{"compound": "iPrOH adsorbed on bare monoclinic HfO2(001)", "system": "coverage 0.95 per nm², reacted: split into C3H7O (on Hf) and H (on O), 1 O-H bond opened", "method": "rev-vdW-DF2//r²SCAN+rVV10", "remark": "the surface is metastable, as it has a lower form; other products may be lower", "ΔE_ads, reactive, from the gas phase (exothermic < 0) [eV]": -2.62}
{"compound": "HfO2/SiO2 on s-Si0.75Ge0.25(001) (pseudomorphic to Si)", "system": "Si atom (bonded to 1 H at 1.49 Å, 2 Si at 2.35 to 2.36 Å and 1 Ge at 2.40 Å; bonded to the added H; 1.5 Å into the Si0.75Ge0.25 from the Si0.75Ge0.25/SiO2 interface at the channel's upper face) at a Si vacancy with added H (charge 0; spin moment 1 μB; 2.7 Å into the Si0.75Ge0.25 from the Si0.75Ge0.25/SiO2 interface at the channel's upper face) in a stack", "method": "r²SCAN ΔSCF on HSE06 geometries", "remark": "atoms' shifts narrowly missed their lab check; one small model of the interface; the alloy is an ordered stand-in; the mean of any spin-split line; the frozen core made Si's shifts 12% too large in test molecules", "Si 2p binding energy shift referenced to the average in the interior of defect-free Si0.75Ge0.25 [eV]": -0.12}